Calculated properties

| compound | symmetry | system | method | result |
|---|---|---|---|---|
| La3AuGa3 | C2/m | 197Au Mössbauer spectrum | DFT-r2SCAN | quadrupole splitting (QS) at the Au site 3.46 mm/s; Vzz at the Au nucleus 32.1 ×10²¹ V/m²; (Vxx − Vyy)/Vzz at the Au site 0.29 |
| hexagonal W3MoSe8 | P-6m2, #187 | - | HSE06+SOC | intrinsic thermopower at 600 K with a scattering rate proportional to the density of states 103 μV K⁻¹ |